First-principles data

Formula  Symmetry  System  Method  Isotropic ¹³C hyperfine coupling a [MHz]  Axial ¹³C hyperfine coupling b (A∥ = a + 2b) [MHz]  Net spin on the atom (in its Voronoi cell) [electrons]
C  No. 227  complex formed by As at a substitutional site and the C self-interstitial (As(C)–Cᵢ), charge +2, spin 1/2, about Cs symmetry, nucleus: C with 3 C at 1.31 to 1.40 Å, part of the defect, 1.31 Å from the atom with the most spin  PBEsol on HSE06 geometries  -18.2  -2.06  0.007
4H-CSi  -  complex formed by Si-site Ga and Si-site Mg (Ga(Si)–Mg(Si)), 4H polytype, charge 0, spin 3/2, on the hexagonal site of Si and the quasi-cubic site of Si, about Cs symmetry, nucleus: C with 3 Si at 1.86 Å and 1 Mg at 2.17 Å, 3.34 Å from the atom with the most spin  PBEsol on HSE06 geometries  8.59  8.41  0.291